First-principles data

Compound  Method  Remark  Theoretical E$_{Tauc}$ [eV]  Refractive index n at λ = 633 nm
a-Ti$_{0.48}$La$_{0.35}$Hf$_{0.17}$O$_x$  r2SCAN with HSE06's shift  a learned potential made the glass  4.394  2.184